First-principles data

Compound  Symmetry  Theory  Result
Li2ScAsSe4  P2/m  HSE06 hybrid DFT  computed smallest direct gap 2.16 eV; computed electronic band gap E_g with SOC included 1.63 eV
Y3NbPt12  P4/mmm  r2SCAN meta-GGA  enthalpy of formation -0.98 eV/atom
PtZn2  Pnma  r2SCAN meta-GGA  enthalpy of formation -0.50 eV/atom
Hf3Au2Ga4  C2/m  r2SCAN meta-GGA  Bader partial charge averaged over Hf sites 1.44 e; Bader partial charge averaged over Au sites -1.48 e; Bader partial charge averaged over Ga sites -0.34 e
ZnCrTi(PO4)3  R3c  r2SCAN+U shifted to the HSE06 gap  real part of the refractive index at 589 nm with the electric field perpendicular to c 1.82; refractive index n_c at 589 nm 1.85
Rb3NaMo2O8  P-3m1  r2SCAN meta-GGA  bulk modulus B 29 GPa
Y2NiCu3Ge4  P-4m2  r2SCAN meta-GGA  cell volume per atom 16.6 A^3/atom
TaRh2  Pnma  r2SCAN meta-GGA  elastic shear modulus 69.4 GPa; modulus of elasticity in tension 191 GPa; Poisson ratio 0.38; crystal density 14.2 g cm⁻³; bulk modulus B 253 GPa; universal anisotropy index A^U 0.89
AgH3F6  P-1  r2SCAN with spin–orbit coupling  hole-band spin splitting 0.00 meV; valence-band spin-splitting constant 0.00 eV Å; spin splitting of the conduction band 0.00 meV; conduction band spin splitting parameter α_c 0.00 eV Å
CaLaRhCu  Amm2  r2SCAN meta-GGA  Rh–Cu nearest-neighbor distance 2.61 angstrom; La–Rh nearest-neighbor distance 2.82 angstrom; Ca–Cu nearest-neighbor distance 2.92 angstrom
Tl2Ge3Br8  C2/m  r2SCAN+rVV10  n-type DOS effective mass 0.73 m₀; electron effective density of states (Nc) at 300 K 1.6e+19 cm^-3; energy offset of the second conduction band from the first 0.34 eV; m_h 0.70 m₀; hole density-of-states effective mass 1.0 m₀; valence band effective density of states N_v at 300 K 2.5e+19 cm^-3
Sr12Fe8O27  P-1  r2SCAN+U  average Bader volume of Sr 15.9 Å³; average Bader volume of Fe 7.2 Å³; average Bader volume of O 13.1 Å³
RbTaCl6  R-3m  r2SCAN+rVV10  average Bader volume of Rb 27.7 Å³; average Bader volume of Ta 10.7 Å³; average Bader volume of Cl 30.7 Å³
Li5SbSe4  Immm  r2SCAN meta-GGA  n-type DOS effective mass 0.83 m₀; electron effective density of states (Nc) at 300 K 1.9e+19 cm^-3; energy offset of the second conduction band from the first 0.77 eV; m_h 0.42 m₀; hole density-of-states effective mass 2.2 m₀; valence band effective density of states N_v at 300 K 8e+19 cm^-3
Ba2Pt2In3Sn  Cm  r2SCAN meta-GGA  intraband plasma frequency 3.57 eV; Fermi velocity v_F (rms) 5.02 ×10⁵ m/s; figure of merit ρ_0λ 20.7 ×10⁻¹⁶ Ω m²; minimum unscreened plasma frequency 3.07 eV; largest principal plasma frequency 4.09 eV; resistivity × MFP along the best axis 16.3 ×10⁻¹⁶ Ω m²
H2BOF3·H2O  P21/c  HSE06 hybrid DFT  computed E_g 9.58 eV